Calculated properties

compound	system	method	remark	result
NH-covered TiN(111) with one group on every site that the next nitrogen layer would occupy	reaction N-H* + HfCp(NMe2)3 → N-Hf(C5H5)(NMe2)2* + HNMe2 (HfCp(NMe2)3 = (cyclopentadienyl)tris(dimethylamido)hafnium), surface cell area 0.93 nm²	r2SCAN+rVV10	this method missed its lab check on barriers; a higher saddle may lie on the way; crowded by its periodic images; the saddle covers only part of the step	activation barrier (from the adsorbed state) 1.61 eV; transition-state energy (relative to the separated reactants) 0.66 eV
amorphous HfO<sub>2</sub> with 6.7 OH per 100 Å² of surface	tris(cyclopentadienyl)lanthanum adsorbed on a full inhibitor layer of (dimethylamino)trimethylsilane (bound by SiMe3(NMe2) + H* → SiC3H9* + C2H7N; 2.5 per nm²), less one molecule per cell,, surface cell area 1.19 nm²	HSE06-D3(BJ)//r2SCAN+rVV10	not checked against measurements; one patch of a glass that a learned potential made	molecular adsorption energy (negative if bound) -1.51 eV
bare Cu(100)	MoCl5 adsorbed on a full inhibitor layer of aniline (bound by aniline → C6H6N* + ½ H2; 3.9 per nm²), less one molecule per cell,, 1.01 nm² cell	transition-state theory on r2SCAN+rVV10	not checked against measurements; the inhibitors move aside, over an unknown barrier; with estimated vibrations	Arrhenius activation energy of molecular desorption (400 °C) 3.72 eV; log10 of the prefactor of molecular desorption in s⁻¹ (400 °C) 17.6; log10 of the rate constant of molecular desorption in s⁻¹ (250 °C) -18.3; log10 of the rate constant of molecular desorption in s⁻¹ (400 °C) -10.3; log10 of the rate constant of molecular desorption in s⁻¹ (550 °C) -5.2
bare Ru(0001) slab	tricarbonyl(trimethylenemethane)ruthenium adsorbed on a full inhibitor layer of 1-hexene (bound by BuCHCH2 → C6H11* + ½ H2; 4.4 per nm²), less one molecule per cell,, cell footprint 1.57 nm², gas pressure set to 10 Pa	transition-state theory on rev-vdW-DF2//r2SCAN+rVV10	not checked against measurements; it binds more strongly between the inhibitors; rates may be too high at low temperature; with estimated vibrations	log10 of the equilibrium fractional coverage by the intact molecule, ignoring reactions (250 °C) -7.3
amorphous SiO2 with 4.1 OH per nm²	reaction C8H18O3P* + H2 → OctPO3H2 + H* at a full inhibitor layer of octylphosphonic acid (bound by OctPO3H2 + OH* → PC8H18O3* + H2O; 4.1 per nm²), 1.45 nm² cell	r2SCAN+rVV10	one patch of a glass that a learned potential made; the reference surface relaxed to a lower form; the slab has a lower form	length of the new H-Si bond in the product 1.47 Å
bare W(110) slab	dimethylbis(methylcyclopentadienyl)hafnium adsorbed on a full inhibitor layer of acetic acid (bound by AcOH → C2H3O2* + ½ H2; 7.4 per nm²), less one molecule per cell,, surface cell area 1.48 nm²	optB88-vdW//r2SCAN+rVV10	not checked against measurements; its electronic state is in doubt	molecular adsorption energy (negative if bound) -0.61 eV